Calculated properties

| crystal | space group | case | functional | remark | specific surface energy [J m-2] |
|---|---|---|---|---|---|
| BaFeTeO6 | P312, trigonal | (11-20) surface, 10.2 Å film | r2SCAN+rVV10 | doubtful: it includes the strain energy of another functional's geometry | 0.9 |
| YWO4 | C2/c, monoclinic | (010) surface, 5.5 Å film | DFT-r2SCAN | - | 0.9 |
| Ti4TaAl5 | P2/m, monoclinic | (110) surface, 7.7 Å film | DFT-r2SCAN | - | 2.2 |
| Ca3Ir2Zn3 | Cmcm, orthorhombic | (001) surface, 14.8 Å film | MACE-MPA-0 (machine-learned potential) | - | 0.7 |
| SrGaSi | P-6m2, hexagonal | (11-20) surface, 10.4 Å film | DFT-PBEsol | - | 0.9 |
| SrPdP | I41md, tetragonal | (100) surface, 8.4 Å film | DFT-r2SCAN | - | 1.1 |
| triclinic iridium ditelluride | - | (100) surface, 9.1 Å film | DFT-r2SCAN | - | 0.9 |
| Ti3Cr2N5 | Immm, orthorhombic | (001) surface, 21.9 Å film | DFT-r2SCAN | - | 2.8 |
| Ti5WCo4 | P4/mmm, tetragonal | (110) surface, 8.5 Å film | DFT-HSE06 | doubtful: it includes the strain energy of another functional's geometry | 2.1 |
| CsScS2 | R3m, rhombohedral | (11-20) surface, 9.6 Å film | DFT-HSE06 | - | 0.4 |
| AgSb3 | R-3m, rhombohedral | (11-20) surface, 12.6 Å film | DFT-PBEsol | doubtful: the cell's symmetry or starting geometry may have kept it from a lower structure | 0.6 |
| Co4Ni | Immm, orthorhombic | (001) surface, 12.2 Å film | PET-OMat-S (machine-learned potential) | - | 2.5 |